Simulation summary

Task: estimate the PBEsol result for a neutral N interstitial defect (N_i) in WMo2C3 (P-6m2, no. 187) (24-atom supercell, referenced to the pure elements).
Answer: defect formation energy 3.78 eV